| Crystal | System | Theory | Remark | Result |
|---|---|---|---|---|
| bare (-111)-oriented monoclinic ZrO<sub>2</sub> surface | ordered monolayer of the carboxylic acid C11H5F17O2 (R-COOH → RCOO* + H*, R = 1H,1H,2H,2H-perfluorodecyl, H* on a surface anion) | optB88-vdW on rev-vdW-DF2 geometries | this kind of calculation missed its lab check | surface density that minimises the energy per molecule, of the two values 2.25 and 3.38 2.25 molecules/nm² |
| bare Cu<sub>2</sub>O(111) surface | ordered monolayer of the phosphonic acid C11H26NO3P (R-PO(OH)2 → RPO3H* + H*, R = 11-aminoundecyl, H* on a surface anion) | optB88-vdW on rev-vdW-DF2 geometries | this kind of calculation missed its lab check; a non-stoichiometric surface may be more stable; at one density or more, not every molecule is bonded to the surface; at one density or more, protons moved, so the layer isn't quite the equation's product; at one density or more, includes a rearrangement of the surface | surface density that minimises the energy per molecule, of the two values 3.23 and 4.84 3.23 molecules/nm² |
| bare Ru(0001) substrate | ordered monolayer of the alkyne C8H6 (R-C≡CH → RCC* + ½ H2, R = phenyl) | BEEF-vdW on rev-vdW-DF2 geometries | this kind of calculation missed its lab check | surface density that minimises the energy per adsorbed molecule (3.17, 3.97 and 4.54 compared) 3.97 molecules/nm² |
| bare monoclinic WO3(001) | ordered monolayer of the sulfonic acid C4H10O3S (R-SO3H → RSO3* + H*, R = butyl, H* on a surface anion) | optB88-vdW on rev-vdW-DF2 geometries | this kind of calculation missed its lab check; at one density or more, protons moved, so the layer isn't quite the equation's product | surface density that minimises the energy per molecule, of the two values 1.84 and 3.69 1.84 molecules/nm² |